DFT results

monoclinic hafnium oxide, point defect S$_\text{O}$, oxygen site having 3 hafnium neighbours, mean distance 2.08 Å, excess of spin-up over spin-down worth 1 μB at charge +5 and 0 μB at charge +4
functional: r²SCAN
remark: it has rearranged away from the named sites; one charge is never the lowest (negative U); the same atoms are lower as another defect; an unsure charge correction; one charge would lose its carrier to a band; such energies were too low in their lab check
vertical optical emission energy, conduction band to defect, charge +5 before capture: 3.70 eV